DFT results

Calculations on SiMe3(NH2) adsorbed on α-cristobalite SiO2(101) with 4.9 single silanols per nm² (coverage 0.61 per nm², intact) with r2SCAN+rVV10 yield a shortest hydrogen bond (O-H···N, from the surface's H to the acceptor) of 1.61 Å, a largest change in Si-N bond length on adsorption of 0.044 Å, a largest change in N-H bond length on adsorption of 0.011 Å and a largest change in Si-C bond length on adsorption of -0.010 Å.
Calculations on the reaction O-H* + ZnMe2 → O-ZnMe* + CH4 (first ligand exchange) on β-Ga<sub>2</sub>O<sub>3</sub>(010), hydroxylated, terminal OH 5.8 nm⁻², bridging OH 5.8 nm⁻² (1.37 nm² cell) with transition-state theory on rev-vdW-DF2//r2SCAN+rVV10 (remark: r2SCAN+rVV10 missed its lab check on barriers) yield a log10 of the rate of crossing the barrier in s⁻¹ (from the gas at 1 Torr, per free site, 100 °C) of 4.1, a log10 of the rate of crossing the barrier in s⁻¹ (from the gas at 1 Torr, per free site, 200 °C) of 3.5, a log10 of the rate of crossing the barrier in s⁻¹ (from the gas at 1 Torr, per free site, 300 °C) of 3.2, a log10 of the rate of crossing the barrier in s⁻¹ (from the gas at 1 Torr, per free site, 400 °C) of 3.0, a log10 of the rate constant of crossing the barrier in s⁻¹ (from the adsorbed state, 100 °C) of 9.1 and a log10 of the rate constant of crossing the barrier in s⁻¹ (from the adsorbed state, 200 °C) of 10.0.
With HSE, we obtain for a calcium-on-lead substitution (Ca<sub>Pb</sub>) in ZrPbO<sub>3</sub> (No. 55) (on the 4h site with 8 O neighbours at a mean 2.73 Å) (remark: a charge may not be stable) a lowest stable charge of -2 e.
Calculations on (cyclopentadienyl)tris(dimethylamido)hafnium adsorbed on a full inhibitor layer of iodoethane (bound by EtI → C2H5* + I*; 1.7 per nm²) on OH-terminated amorphous HfO<sub>2</sub> (6.7 OH nm⁻²) (1.19 nm² cell) with transition-state theory on ωB97M-V//r2SCAN+rVV10 (remark: not checked against measurements; one patch of a glass that a learned potential made; with estimated vibrations) yield a Arrhenius activation energy of molecular desorption (250 °C) of 1.02 eV, a log10 of the rate constant of molecular desorption in s⁻¹ (150 °C) of 7.0, a log10 of the rate constant of molecular desorption in s⁻¹ (250 °C) of 9.3 and a log10 of the rate constant of molecular desorption in s⁻¹ (350 °C) of 10.9.